Calculated properties

| formula | symmetry | case | theory | remark | Si-29 contact hyperfine constant [MHz] | silicon-29 dipolar hyperfine coupling constant (A∥ − A_iso)/2 [MHz] |
|---|---|---|---|---|---|---|
| diamond cubic silicon | - | complex of lithium at an interstitial site and substitutional zinc, charge 0, spin 1/2, about C1 symmetry, nucleus: Si with 4 Si at 2.36 to 2.37 Å, 5.91 Å from the atom with the most spin | r2SCAN on HSE06 geometries | probably depends on the cell's size; the isotropic part lacks core polarization | -8.56 | -4.14 |
| 4H-SiC | P63mc | Ag on Si's site, 4H polytype, charge -2, spin 1/2, on the hexagonal site of Si, about C1 symmetry, nucleus: Si with 4 C at 1.83 to 1.90 Å, 4.94 Å from the atom with the most spin | r2SCAN on HSE06 geometries | rough, as it's sensitive to the k-mesh; the isotropic part lacks core polarization | 16.0 | -0.79 |